Relaxed structures from a DFT study of Al(CH3)3 adsorbed on Al-terminated RuAl(100) precovered with 1.9 dmbd per nm²

They can include metastable forms and reference structures, such as a clean host or a free molecule. Learned potentials proposed many of the starting structures, and made any amorphous part.

A slab (Al73C21H39Ru54), relaxed in rev-vdW-DF2 with the first 72 atoms held:
187
Lattice="12.6974 0 0 0 12.6974 0 0 0 27.5" pbc="T T F"
Al 0 0 6
Al 4.233 0 6
Al 8.465 0 6
Al 2.116 2.116 6
Al 6.349 2.116 6
Al 10.581 2.116 6
Al 0 4.233 6
Al 4.233 4.233 6
Al 8.465 4.233 6
Al 2.116 6.349 6
Al 6.349 6.349 6
Al 10.581 6.349 6
Al 0 8.465 6
Al 4.233 8.465 6
Al 8.465 8.465 6
Al 2.116 10.581 6
Al 6.349 10.581 6
Al 10.581 10.581 6
Ru 2.116 0 7.496
Ru 6.349 0 7.496
Ru 10.581 0 7.496
Ru 0 2.116 7.496
Ru 4.233 2.116 7.496
Ru 8.465 2.116 7.496
Ru 2.116 4.233 7.496
Ru 6.349 4.233 7.496
Ru 10.581 4.233 7.496
Ru 0 6.349 7.496
Ru 4.233 6.349 7.496
Ru 8.465 6.349 7.496
Ru 2.116 8.465 7.496
Ru 6.349 8.465 7.496
Ru 10.581 8.465 7.496
Ru 0 10.581 7.496
Ru 4.233 10.581 7.496
Ru 8.465 10.581 7.496
Al 0 0 8.993
Al 4.233 0 8.993
Al 8.465 0 8.993
Al 2.116 2.116 8.993
Al 6.349 2.116 8.993
Al 10.581 2.116 8.993
Al 0 4.233 8.993
Al 4.233 4.233 8.993
Al 8.465 4.233 8.993
Al 2.116 6.349 8.993
Al 6.349 6.349 8.993
Al 10.581 6.349 8.993
Al 0 8.465 8.993
Al 4.233 8.465 8.993
Al 8.465 8.465 8.993
Al 2.116 10.581 8.993
Al 6.349 10.581 8.993
Al 10.581 10.581 8.993
Ru 2.116 0 10.489
Ru 6.349 0 10.489
Ru 10.581 0 10.489
Ru 0 2.116 10.489
Ru 4.233 2.116 10.489
Ru 8.465 2.116 10.489
Ru 2.116 4.233 10.489
Ru 6.349 4.233 10.489
Ru 10.581 4.233 10.489
Ru 0 6.349 10.489
Ru 4.233 6.349 10.489
Ru 8.465 6.349 10.489
Ru 2.116 8.465 10.489
Ru 6.349 8.465 10.489
Ru 10.581 8.465 10.489
Ru 0 10.581 10.489
Ru 4.233 10.581 10.489
Ru 8.465 10.581 10.489
Al 4.238 4.223 11.938
Al 10.583 10.566 11.943
Al 8.449 0.005 11.967
Al 2.115 2.104 11.952
Al 6.351 2.105 11.961
Al 10.581 2.129 11.957
Al 8.468 4.238 11.959
Al 12.691 4.25 11.962
Al 10.579 6.328 11.993
Al 2.095 6.353 11.965
Al 6.365 6.359 11.968
Al 0.007 8.469 11.968
Al 4.228 8.504 11.971
Al 8.468 8.462 11.959
Al 2.14 10.58 11.989
Al 6.312 10.587 11.999
Al 0.017 12.689 11.975
Al 4.239 12.674 12.019
Ru 4.232 6.325 13.435
Ru 4.234 2.149 13.505
Ru 8.491 2.093 13.491
Ru 12.674 2.1 13.486
Ru 10.582 4.237 13.529
Ru 2.136 4.259 13.476
Ru 6.332 4.269 13.503
Ru 8.446 6.353 13.54
Ru 2.073 8.419 13.514
Ru 10.622 8.419 13.482
Ru 6.36 8.455 13.517
Ru 8.466 10.612 13.483
Ru 12.672 10.581 13.518
Ru 10.587 12.695 13.459
Ru 2.096 0.001 13.554
Ru 0.006 6.39 13.561
Ru 6.379 12.686 13.58
Ru 4.248 10.613 13.815
Al 6.382 2.141 14.721
Al 2.086 2.15 14.717
Al 0.018 4.24 14.723
Al 8.451 4.216 14.732
Al 4.202 8.366 14.705
Al 8.519 8.482 14.736
Al 10.559 10.54 14.726
Al 2.017 10.541 14.769
Al 4.231 0.158 14.907
Al 10.585 2.096 14.866
Al 4.234 4.268 14.87
Al 6.483 10.543 14.92
Al 8.539 0.014 14.99
Al 12.641 0.015 14.994
Al 2.164 6.312 15.004
Al 10.56 6.346 15.019
Al 6.295 6.366 14.999
Al 12.677 8.477 15.072
Al 4.42 10.814 16.489
H 4.364 1.187 16.836
H 7.449 10.434 16.903
C 9.084 0.091 16.997
C 12.16 0.249 16.983
C 2.649 6.052 16.996
C 5.717 6.304 17.005
C 4.17 0.142 17.137
C 10.472 6.374 17.056
C 12.643 8.292 17.123
H 0.203 2.787 17.227
H 2.066 3.406 17.175
H 5.114 7.212 17.175
C 6.377 10.367 17.171
H 9.649 11.861 17.186
C 9.869 1.313 17.277
C 11.258 1.4 17.251
C 3.592 4.929 17.256
C 4.976 5.062 17.292
H 9.643 5.701 17.343
H 3.061 7.016 17.337
H 0.229 7.235 17.257
H 11.685 11.994 17.254
H 8.013 2.371 17.382
H 11.418 5.89 17.375
H 5.554 2.942 17.531
H 6.888 4.114 17.471
H 0.757 8.901 17.546
H 3.156 0.135 17.568
H 8.172 0.077 17.618
H 0.39 0.35 17.574
H 9.414 3.454 17.572
H 1.718 5.88 17.56
H 6.617 6.359 17.636
H 6.241 9.345 17.56
H 11.376 3.555 17.725
H 8.149 7.687 17.71
C 10.304 7.701 17.704
C 9.026 2.45 17.798
C 11.96 2.628 17.777
C 2.925 3.692 17.806
C 5.859 3.959 17.821
C 11.345 8.59 17.774
H 3.58 2.821 17.909
H 3.253 8.911 17.926
C 3.303 10.009 17.916
H 2.264 10.379 17.883
H 6.303 11.071 18.019
H 4.898 12.681 17.952
C 8.985 7.938 18.386
H 12.116 10.497 18.442
H 10.357 10.359 18.649
H 8.839 8.972 18.725
C 11.303 9.799 18.678
H 12.241 2.466 18.835
H 2.507 3.92 18.804
H 8.932 2.373 18.897
H 5.882 3.991 18.926
H 3.721 10.328 18.888
H 8.87 7.275 19.265
H 11.456 9.487 19.728

A slab (Al73C21H39Ru54), relaxed in rev-vdW-DF2 with the first 72 atoms held:
187
Lattice="12.6974 0 0 0 12.6974 0 0 0 27.5" pbc="T T F"
Al 0 0 6
Al 4.233 0 6
Al 8.465 0 6
Al 2.116 2.116 6
Al 6.349 2.116 6
Al 10.581 2.116 6
Al 0 4.233 6
Al 4.233 4.233 6
Al 8.465 4.233 6
Al 2.116 6.349 6
Al 6.349 6.349 6
Al 10.581 6.349 6
Al 0 8.465 6
Al 4.233 8.465 6
Al 8.465 8.465 6
Al 2.116 10.581 6
Al 6.349 10.581 6
Al 10.581 10.581 6
Ru 2.116 0 7.496
Ru 6.349 0 7.496
Ru 10.581 0 7.496
Ru 0 2.116 7.496
Ru 4.233 2.116 7.496
Ru 8.465 2.116 7.496
Ru 2.116 4.233 7.496
Ru 6.349 4.233 7.496
Ru 10.581 4.233 7.496
Ru 0 6.349 7.496
Ru 4.233 6.349 7.496
Ru 8.465 6.349 7.496
Ru 2.116 8.465 7.496
Ru 6.349 8.465 7.496
Ru 10.581 8.465 7.496
Ru 0 10.581 7.496
Ru 4.233 10.581 7.496
Ru 8.465 10.581 7.496
Al 0 0 8.993
Al 4.233 0 8.993
Al 8.465 0 8.993
Al 2.116 2.116 8.993
Al 6.349 2.116 8.993
Al 10.581 2.116 8.993
Al 0 4.233 8.993
Al 4.233 4.233 8.993
Al 8.465 4.233 8.993
Al 2.116 6.349 8.993
Al 6.349 6.349 8.993
Al 10.581 6.349 8.993
Al 0 8.465 8.993
Al 4.233 8.465 8.993
Al 8.465 8.465 8.993
Al 2.116 10.581 8.993
Al 6.349 10.581 8.993
Al 10.581 10.581 8.993
Ru 2.116 0 10.489
Ru 6.349 0 10.489
Ru 10.581 0 10.489
Ru 0 2.116 10.489
Ru 4.233 2.116 10.489
Ru 8.465 2.116 10.489
Ru 2.116 4.233 10.489
Ru 6.349 4.233 10.489
Ru 10.581 4.233 10.489
Ru 0 6.349 10.489
Ru 4.233 6.349 10.489
Ru 8.465 6.349 10.489
Ru 2.116 8.465 10.489
Ru 6.349 8.465 10.489
Ru 10.581 8.465 10.489
Ru 0 10.581 10.489
Ru 4.233 10.581 10.489
Ru 8.465 10.581 10.489
Al 2.113 2.113 11.948
Al 10.583 2.134 11.945
Al 4.237 4.219 11.938
Al 6.348 2.109 11.951
Al 8.47 4.244 11.951
Al 12.691 4.238 11.959
Al 2.103 6.356 11.959
Al 6.36 6.362 11.965
Al 10.584 6.357 12
Al 4.237 8.505 11.978
Al 8.472 8.454 11.975
Al 12.693 8.466 11.977
Al 2.122 10.571 11.991
Al 6.327 10.575 12.007
Al 10.574 10.584 11.951
Al 0.029 12.678 11.971
Al 4.236 12.674 11.996
Al 8.45 12.679 11.953
Ru 4.235 6.32 13.431
Ru 10.62 12.694 13.442
Ru 4.235 2.145 13.507
Ru 8.479 2.12 13.479
Ru 12.678 2.089 13.498
Ru 10.582 4.226 13.538
Ru 2.136 4.264 13.487
Ru 6.335 4.264 13.502
Ru 0.024 6.368 13.535
Ru 8.44 6.362 13.519
Ru 2.062 8.427 13.523
Ru 6.407 8.445 13.548
Ru 10.593 8.524 13.512
Ru 8.498 10.531 13.528
Ru 2.116 12.696 13.514
Ru 6.334 12.683 13.546
Ru 12.609 10.569 13.565
Ru 4.243 10.612 13.807
Al 2.095 2.146 14.71
Al 6.373 2.137 14.722
Al 0.021 4.229 14.728
Al 8.45 4.247 14.736
Al 4.227 8.365 14.686
Al 8.489 12.69 14.69
Al 10.576 2.048 14.807
Al 10.585 6.38 14.839
Al 1.996 10.543 14.754
Al 4.205 0.154 14.915
Al 4.235 4.265 14.867
Al 6.481 10.538 14.914
Al 0.041 0.001 15.002
Al 2.17 6.336 14.997
Al 6.291 6.351 15.001
Al 8.566 8.393 15.033
Al 12.621 8.429 15.052
Al 10.526 10.729 15.063
Al 4.374 10.803 16.478
H 4.363 1.185 16.861
H 7.355 10.367 16.904
C 0.011 0.18 17.043
H 8.274 5.512 17.05
C 2.743 6.196 16.984
C 5.752 6.219 17.011
C 9.054 8.036 17.025
C 4.124 0.141 17.131
H 0.122 5.359 17.062
C 12.143 8.136 17.064
C 10.302 11.316 17.071
H 8.105 0.246 17.215
H 1.82 3.706 17.236
C 9.944 6.852 17.218
H 3.313 7.121 17.152
H 5.185 7.146 17.198
C 6.29 10.36 17.209
H 6.698 3.733 17.258
C 3.557 4.992 17.274
C 4.948 5.007 17.291
C 11.334 6.92 17.307
H 11.597 9.048 17.338
C 10.264 0.065 17.415
H 0.869 0.799 17.355
C 11.424 0.802 17.448
H 12.194 2.815 17.402
H 9.777 4.664 17.446
H 9.532 8.941 17.423
H 9.377 10.838 17.428
H 3.099 0.151 17.531
H 0.151 11.867 17.469
C 9.213 5.589 17.619
H 1.87 6.228 17.645
H 8.115 7.879 17.581
H 0.384 8.104 17.641
H 6.135 9.344 17.612
H 2.065 10.227 17.608
H 11.142 10.834 17.602
H 6.632 6.242 17.667
H 3.281 2.864 17.801
H 5.238 2.883 17.818
C 2.756 3.827 17.808
C 5.758 3.849 17.826
C 12.11 5.738 17.822
C 3.13 10.011 17.815
C 8.928 0.589 17.878
H 8.862 1.685 17.922
H 3.211 8.92 17.924
C 11.529 2.188 18.022
H 4.819 12.636 17.965
H 10.566 2.707 18.125
H 6.277 11.072 18.053
H 11.493 4.903 18.158
H 8.93 5.628 18.688
H 0.029 6.064 18.676
H 3.352 10.459 18.8
H 8.679 0.184 18.877
H 2.46 4.037 18.852
H 6.046 4.061 18.872
H 11.997 2.146 19.023

A slab (Al73C21H39Ru54), relaxed in rev-vdW-DF2 with the first 72 atoms held:
187
Lattice="12.6974 0 0 0 12.6974 0 0 0 27.5" pbc="T T F"
Al 0 0 6
Al 4.233 0 6
Al 8.465 0 6
Al 2.116 2.116 6
Al 6.349 2.116 6
Al 10.581 2.116 6
Al 0 4.233 6
Al 4.233 4.233 6
Al 8.465 4.233 6
Al 2.116 6.349 6
Al 6.349 6.349 6
Al 10.581 6.349 6
Al 0 8.465 6
Al 4.233 8.465 6
Al 8.465 8.465 6
Al 2.116 10.581 6
Al 6.349 10.581 6
Al 10.581 10.581 6
Ru 2.116 0 7.496
Ru 6.349 0 7.496
Ru 10.581 0 7.496
Ru 0 2.116 7.496
Ru 4.233 2.116 7.496
Ru 8.465 2.116 7.496
Ru 2.116 4.233 7.496
Ru 6.349 4.233 7.496
Ru 10.581 4.233 7.496
Ru 0 6.349 7.496
Ru 4.233 6.349 7.496
Ru 8.465 6.349 7.496
Ru 2.116 8.465 7.496
Ru 6.349 8.465 7.496
Ru 10.581 8.465 7.496
Ru 0 10.581 7.496
Ru 4.233 10.581 7.496
Ru 8.465 10.581 7.496
Al 0 0 8.993
Al 4.233 0 8.993
Al 8.465 0 8.993
Al 2.116 2.116 8.993
Al 6.349 2.116 8.993
Al 10.581 2.116 8.993
Al 0 4.233 8.993
Al 4.233 4.233 8.993
Al 8.465 4.233 8.993
Al 2.116 6.349 8.993
Al 6.349 6.349 8.993
Al 10.581 6.349 8.993
Al 0 8.465 8.993
Al 4.233 8.465 8.993
Al 8.465 8.465 8.993
Al 2.116 10.581 8.993
Al 6.349 10.581 8.993
Al 10.581 10.581 8.993
Ru 2.116 0 10.489
Ru 6.349 0 10.489
Ru 10.581 0 10.489
Ru 0 2.116 10.489
Ru 4.233 2.116 10.489
Ru 8.465 2.116 10.489
Ru 2.116 4.233 10.489
Ru 6.349 4.233 10.489
Ru 10.581 4.233 10.489
Ru 0 6.349 10.489
Ru 4.233 6.349 10.489
Ru 8.465 6.349 10.489
Ru 2.116 8.465 10.489
Ru 6.349 8.465 10.489
Ru 10.581 8.465 10.489
Ru 0 10.581 10.489
Ru 4.233 10.581 10.489
Ru 8.465 10.581 10.489
Al 4.253 4.234 11.946
Al 6.346 6.349 11.943
Al 8.471 8.469 11.944
Al 0.004 0.014 11.98
Al 2.093 2.097 11.951
Al 6.362 2.103 11.958
Al 10.579 2.139 11.967
Al 0.011 4.225 11.974
Al 8.475 4.212 11.98
Al 2.098 6.36 11.957
Al 10.588 6.358 11.97
Al 4.228 8.487 11.966
Al 12.693 8.454 11.956
Al 2.14 10.583 11.979
Al 6.316 10.599 11.99
Al 10.571 10.587 11.97
Al 4.242 12.668 12.019
Al 8.461 12.689 11.977
Ru 2.142 4.245 13.438
Ru 10.585 0.055 13.506
Ru 4.235 2.148 13.475
Ru 8.507 2.076 13.515
Ru 6.343 4.236 13.518
Ru 10.634 4.264 13.503
Ru 4.216 6.302 13.501
Ru 8.48 6.332 13.475
Ru 12.676 6.308 13.548
Ru 2.111 8.442 13.5
Ru 10.585 8.447 13.525
Ru 6.343 8.485 13.484
Ru 8.473 10.593 13.503
Ru 12.659 10.602 13.483
Ru 2.091 12.695 13.535
Ru 12.628 2.123 13.553
Ru 6.39 12.682 13.572
Ru 4.223 10.609 13.844
Al 2.081 2.14 14.686
Al 6.391 2.121 14.72
Al 6.361 6.361 14.712
Al 4.227 8.355 14.744
Al 8.467 8.45 14.712
Al 12.693 8.45 14.734
Al 8.491 4.221 14.826
Al 1.985 10.562 14.768
Al 10.573 10.606 14.848
Al 4.241 0.19 14.905
Al 2.106 6.304 14.87
Al 6.451 10.567 14.899
Al 12.634 0.011 15.01
Al 10.534 2.241 15.04
Al 0.114 4.228 15.017
Al 4.215 4.21 14.974
Al 10.543 6.314 15.012
Al 8.559 12.642 15.045
Al 4.31 10.873 16.505
H 4.696 1.253 16.922
H 7.2 10.353 16.875
C 10.229 2.91 17
C 3.85 4.278 17.018
C 0.807 4.354 16.984
C 10.191 5.954 17.039
C 9.105 12.252 17.035
C 12.184 12.485 17.037
C 4.211 0.279 17.105
H 1.351 3.405 17.147
H 8.817 9.283 17.078
H 7.778 1.934 17.224
H 11.126 3.502 17.216
C 8.99 3.727 17.18
C 8.992 5.12 17.238
C 1.677 5.544 17.243
H -0.001 6.907 17.247
H 0.601 10.181 17.208
C 6.154 10.307 17.224
C 10.046 11.103 17.25
H 11.626 0.694 17.306
H 3.321 3.341 17.251
C 3.066 5.483 17.312
H 7.768 6.902 17.297
C 11.436 11.24 17.274
H 3.179 0.489 17.427
H 9.582 0.485 17.363
H 6.817 5.393 17.377
H 11.098 5.458 17.404
H 4.904 6.609 17.396
H 11.909 9.094 17.395
H 6.824 3.417 17.477
H 3.462 7.632 17.545
H 6.008 9.259 17.538
H 4.808 4.288 17.561
H 10.08 6.922 17.551
H 0.442 12.475 17.587
H 10.212 2.088 17.733
C 7.794 2.939 17.675
H 12.684 4.364 17.72
C 7.76 5.869 17.682
C 12.31 10.079 17.674
H 8.203 12.119 17.654
C 0.926 6.727 17.812
C 3.882 6.652 17.803
H 1.5 7.661 17.824
H 2.49 9.383 17.802
C 9.43 9.84 17.817
C 3.102 10.274 17.981
H 4.756 12.597 17.989
H 6.185 10.939 18.13
H 10.161 9.128 18.211
H 2.419 11.079 18.293
H 8.746 10.107 18.639
H 7.873 2.794 18.769
H 7.747 5.938 18.786
H 3.75 10.049 18.848
H 12.473 10.079 18.768
H 0.625 6.507 18.853
H 3.968 6.612 18.905

A slab (Al73C21H39Ru54), relaxed in rev-vdW-DF2 with the first 72 atoms held:
187
Lattice="12.6974 0 0 0 12.6974 0 0 0 27.5" pbc="T T F"
Al 0 0 6
Al 4.233 0 6
Al 8.465 0 6
Al 2.116 2.116 6
Al 6.349 2.116 6
Al 10.581 2.116 6
Al 0 4.233 6
Al 4.233 4.233 6
Al 8.465 4.233 6
Al 2.116 6.349 6
Al 6.349 6.349 6
Al 10.581 6.349 6
Al 0 8.465 6
Al 4.233 8.465 6
Al 8.465 8.465 6
Al 2.116 10.581 6
Al 6.349 10.581 6
Al 10.581 10.581 6
Ru 2.116 0 7.496
Ru 6.349 0 7.496
Ru 10.581 0 7.496
Ru 0 2.116 7.496
Ru 4.233 2.116 7.496
Ru 8.465 2.116 7.496
Ru 2.116 4.233 7.496
Ru 6.349 4.233 7.496
Ru 10.581 4.233 7.496
Ru 0 6.349 7.496
Ru 4.233 6.349 7.496
Ru 8.465 6.349 7.496
Ru 2.116 8.465 7.496
Ru 6.349 8.465 7.496
Ru 10.581 8.465 7.496
Ru 0 10.581 7.496
Ru 4.233 10.581 7.496
Ru 8.465 10.581 7.496
Al 0 0 8.993
Al 4.233 0 8.993
Al 8.465 0 8.993
Al 2.116 2.116 8.993
Al 6.349 2.116 8.993
Al 10.581 2.116 8.993
Al 0 4.233 8.993
Al 4.233 4.233 8.993
Al 8.465 4.233 8.993
Al 2.116 6.349 8.993
Al 6.349 6.349 8.993
Al 10.581 6.349 8.993
Al 0 8.465 8.993
Al 4.233 8.465 8.993
Al 8.465 8.465 8.993
Al 2.116 10.581 8.993
Al 6.349 10.581 8.993
Al 10.581 10.581 8.993
Ru 2.116 0 10.489
Ru 6.349 0 10.489
Ru 10.581 0 10.489
Ru 0 2.116 10.489
Ru 4.233 2.116 10.489
Ru 8.465 2.116 10.489
Ru 2.116 4.233 10.489
Ru 6.349 4.233 10.489
Ru 10.581 4.233 10.489
Ru 0 6.349 10.489
Ru 4.233 6.349 10.489
Ru 8.465 6.349 10.489
Ru 2.116 8.465 10.489
Ru 6.349 8.465 10.489
Ru 10.581 8.465 10.489
Ru 0 10.581 10.489
Ru 4.233 10.581 10.489
Ru 8.465 10.581 10.489
Al 4.25 4.248 11.948
Al 10.576 10.588 11.936
Al 0.003 0.01 11.951
Al 8.46 0.01 11.959
Al 2.105 2.112 11.96
Al 6.367 2.135 11.986
Al 10.578 2.137 12.015
Al 8.489 4.229 12.008
Al 12.666 4.232 11.979
Al 2.121 6.348 11.953
Al 6.357 6.347 11.979
Al 10.569 6.309 11.971
Al 0.011 8.459 11.954
Al 4.233 8.486 11.991
Al 8.441 8.451 11.977
Al 2.122 10.578 11.953
Al 6.347 10.566 11.965
Al 4.233 12.688 11.955
Ru 10.585 8.487 13.435
Ru 2.142 0.027 13.49
Ru 6.323 0.019 13.488
Ru 4.232 2.12 13.463
Ru 2.135 4.202 13.481
Ru 0.015 6.381 13.507
Ru 4.259 6.398 13.481
Ru 8.417 6.364 13.538
Ru 2.087 8.457 13.52
Ru 8.481 10.542 13.501
Ru 4.233 10.583 13.523
Ru 12.676 10.55 13.481
Ru 10.581 12.656 13.498
Ru 0.033 2.114 13.552
Ru 8.442 2.126 13.575
Ru 6.351 4.246 13.551
Ru 6.348 8.433 13.567
Ru 10.58 4.192 13.793
Al 4.234 4.274 14.726
Al 10.566 6.439 14.696
Al 2.098 10.597 14.713
Al 6.361 10.578 14.736
Al 0.029 12.661 14.713
Al 8.432 12.67 14.719
Al 0.106 4.27 14.773
Al 2.162 6.329 14.754
Al 4.234 0.022 14.869
Al 10.595 1.941 14.891
Al 8.375 4.264 14.92
Al 10.582 10.541 14.873
Al 2.182 2.101 15.003
Al 6.286 2.11 14.991
Al 4.177 8.485 15.005
Al 8.525 8.451 14.998
Al 12.651 8.487 15.003
Al 6.3 6.369 15.076
Al 10.518 3.955 16.477
H 10.403 0.916 16.891
H 7.605 4.427 16.911
C 2.678 1.956 17.008
C 5.759 1.956 16.983
C 3.881 8.478 17.022
C 9.128 8.484 17.004
C 12.192 8.737 16.997
C 10.796 1.924 17.109
C 6.147 6.72 17.124
H 9.737 7.574 17.141
H 6.287 7.813 17.147
H 3.187 2.904 17.247
H 5.226 2.893 17.194
H 2.97 9.072 17.214
H 0.065 11.386 17.173
C 3.529 0.769 17.28
C 4.92 0.768 17.263
C 8.647 4.314 17.268
H 11.776 7.777 17.346
C 9.863 9.723 17.3
C 11.247 9.86 17.261
H 1.809 12.185 17.271
H 6.705 12.288 17.309
H 11.862 1.806 17.358
H 0.235 4.472 17.473
H 4.738 9.038 17.453
H 7.945 10.654 17.518
H 9.268 11.839 17.537
H 1.753 1.903 17.609
H 6.672 1.928 17.602
H 1.601 7.011 17.577
C 3.761 7.13 17.643
H 8.232 8.402 17.638
H 0.429 8.913 17.554
H 5.25 11.303 17.598
C 11.882 4.73 17.709
C 4.862 6.32 17.738
H 7 6.275 17.652
H 3.292 11.319 17.736
H 8.832 5.25 17.823
H 11.846 5.827 17.786
C 8.98 10.822 17.843
C 11.912 11.095 17.813
C 2.764 12.279 17.807
C 5.71 12.286 17.776
H 11.255 11.963 17.925
H 10.262 2.202 18.034
H 8.567 3.488 17.993
C 2.435 6.787 18.266
H 5.734 4.443 18.375
H 3.971 4.492 18.588
C 4.888 5.097 18.622
H 2.345 5.734 18.562
H 11.693 4.318 18.717
H 12.342 10.864 18.805
H 8.983 10.798 18.948
H 2.512 12.445 18.871
H 5.866 12.386 18.866
H 2.247 7.407 19.165
H 5.03 5.402 19.676

A slab (Al73C21H39Ru54), relaxed in rev-vdW-DF2 with the first 72 atoms held:
187
Lattice="12.6974 0 0 0 12.6974 0 0 0 27.5" pbc="T T F"
Al 0 0 6
Al 4.233 0 6
Al 8.465 0 6
Al 2.116 2.116 6
Al 6.349 2.116 6
Al 10.581 2.116 6
Al 0 4.233 6
Al 4.233 4.233 6
Al 8.465 4.233 6
Al 2.116 6.349 6
Al 6.349 6.349 6
Al 10.581 6.349 6
Al 0 8.465 6
Al 4.233 8.465 6
Al 8.465 8.465 6
Al 2.116 10.581 6
Al 6.349 10.581 6
Al 10.581 10.581 6
Ru 2.116 0 7.496
Ru 6.349 0 7.496
Ru 10.581 0 7.496
Ru 0 2.116 7.496
Ru 4.233 2.116 7.496
Ru 8.465 2.116 7.496
Ru 2.116 4.233 7.496
Ru 6.349 4.233 7.496
Ru 10.581 4.233 7.496
Ru 0 6.349 7.496
Ru 4.233 6.349 7.496
Ru 8.465 6.349 7.496
Ru 2.116 8.465 7.496
Ru 6.349 8.465 7.496
Ru 10.581 8.465 7.496
Ru 0 10.581 7.496
Ru 4.233 10.581 7.496
Ru 8.465 10.581 7.496
Al 0 0 8.993
Al 4.233 0 8.993
Al 8.465 0 8.993
Al 2.116 2.116 8.993
Al 6.349 2.116 8.993
Al 10.581 2.116 8.993
Al 0 4.233 8.993
Al 4.233 4.233 8.993
Al 8.465 4.233 8.993
Al 2.116 6.349 8.993
Al 6.349 6.349 8.993
Al 10.581 6.349 8.993
Al 0 8.465 8.993
Al 4.233 8.465 8.993
Al 8.465 8.465 8.993
Al 2.116 10.581 8.993
Al 6.349 10.581 8.993
Al 10.581 10.581 8.993
Ru 2.116 0 10.489
Ru 6.349 0 10.489
Ru 10.581 0 10.489
Ru 0 2.116 10.489
Ru 4.233 2.116 10.489
Ru 8.465 2.116 10.489
Ru 2.116 4.233 10.489
Ru 6.349 4.233 10.489
Ru 10.581 4.233 10.489
Ru 0 6.349 10.489
Ru 4.233 6.349 10.489
Ru 8.465 6.349 10.489
Ru 2.116 8.465 10.489
Ru 6.349 8.465 10.489
Ru 10.581 8.465 10.489
Ru 0 10.581 10.489
Ru 4.233 10.581 10.489
Ru 8.465 10.581 10.489
Al 4.226 4.222 11.944
Al 0.013 0.002 11.97
Al 8.471 0 11.975
Al 2.099 2.131 11.972
Al 6.349 2.112 11.951
Al 10.586 2.119 11.973
Al 8.477 4.242 11.954
Al 12.693 4.231 11.97
Al 2.103 6.34 11.973
Al 6.356 6.354 11.963
Al 10.581 6.356 11.989
Al 4.234 8.479 11.964
Al 8.47 8.458 11.966
Al 12.689 8.471 11.973
Al 2.105 10.568 11.959
Al 6.345 10.578 11.962
Al 10.581 10.584 11.973
Al 4.252 12.681 11.972
Ru 2.139 0.007 13.46
Ru 10.633 0.015 13.514
Ru 4.218 2.084 13.492
Ru 8.485 2.108 13.488
Ru 12.673 2.084 13.54
Ru 2.11 4.242 13.528
Ru 10.581 4.203 13.542
Ru 6.353 4.262 13.49
Ru 4.227 6.354 13.464
Ru 2.13 8.43 13.503
Ru 6.329 8.429 13.521
Ru 4.231 10.579 13.54
Ru 8.484 10.597 13.495
Ru 6.34 12.695 13.543
Ru 0.027 6.353 13.561
Ru 8.429 6.351 13.56
Ru 10.579 8.511 13.564
Ru 12.647 10.63 13.555
Al 6.351 2.137 14.712
Al 4.235 4.218 14.695
Al 2.095 10.572 14.706
Al 6.365 10.558 14.737
Al 8.492 0.012 14.84
Al 0.004 4.204 14.771
Al 8.456 4.211 14.759
Al 10.578 6.353 14.758
Al 0.021 8.5 14.77
Al 8.442 8.488 14.764
Al 2.115 2.099 14.862
Al 4.224 8.436 14.884
Al 0.119 0.03 15.033
Al 10.553 2.057 15.019
Al 2.18 6.345 15.015
Al 6.264 6.337 15.016
Al 10.535 10.692 15.029
Al 4.205 12.695 14.994
C 0.808 0.199 16.995
C 3.846 0.171 17.031
C 10.258 1.643 17.046
C 5.713 6.368 17.018
C 2.631 6.526 17.015
C 10.159 11.24 17.039
C 1.652 1.416 17.23
H 12.638 2.746 17.218
H 5.147 5.436 17.185
H 1.386 11.97 17.158
C 8.978 12.149 17.195
C 9.043 0.844 17.251
C 3.044 1.375 17.297
H 4.838 2.58 17.295
H 3.092 5.572 17.32
C 4.926 7.587 17.308
C 3.538 7.678 17.276
H 1.871 9.054 17.283
H 7.734 10.405 17.303
H 3.326 11.938 17.309
H 6.79 11.911 17.266
H 11.16 1.106 17.356
H 6.874 1.212 17.373
H 7.898 2.675 17.382
H 11.116 11.66 17.379
H 6.792 8.628 17.492
H 9.958 10.241 17.473
H 4.804 0.214 17.572
H 10.199 2.596 17.595
H 3.366 3.53 17.614
H 6.622 6.337 17.642
H 1.694 6.648 17.585
H 5.389 9.722 17.606
C 7.716 11.449 17.641
H 0.001 0.189 17.747
C 7.836 1.626 17.712
H 1.437 3.557 17.734
H 3.415 9.835 17.709
C 0.885 2.608 17.768
C 3.847 2.557 17.779
C 2.835 8.907 17.798
C 5.759 8.717 17.857
H 12.398 9.162 18.347
H 7.648 11.428 18.744
H 7.81 1.634 18.818
H 0.607 2.42 18.822
H 4.025 2.459 18.865
H 2.589 8.77 18.866
H 9.171 8.371 18.955
H 5.804 8.647 18.959
H 0.431 10.64 19.017
C 12.394 9.844 19.218
Al 10.568 10.498 19.581
C 9.217 9.063 19.815
H 10.872 0.366 19.905
H 8.194 9.422 20.004
H 0.079 9.255 20.07
C 10.27 12.275 20.386
H 9.216 12.597 20.351
H 9.505 8.445 20.684
H 10.559 12.259 21.452
